Computed values

Q: What does DFT (PBEsol) give for the C1 N1 Ta1 Zr1(110) surface [P4/mmm, tetragonal] (film 9.0 angstroms in thickness)?
A: The average nearest-neighbor distance is 2.155 Å, the film thickness measured between the outermost atomic centers is 6.856 Å and the minimum interatomic distance is 2.034 Å.